DFT results

crystal; symmetry; theory; result
La6ZnAl5; Cmmm; r2SCAN meta-GGA; "n(La 5d) per atom summed over filled states 2.3; mean energy of the filled lanthanum 5d states measured from the Fermi level -1.73 eV; n(La 4f) per atom summed over filled states 0.2; mean energy of the filled lanthanum 4f states measured from the Fermi level -0.87 eV; n(Zn 3d) per atom summed over filled states 10; mean energy of the filled zinc 3d states measured from the Fermi level -7.09 eV"
Ti6ZnSb; P-6m2; r2SCAN meta-GGA; ΔHf -0.26 eV/atom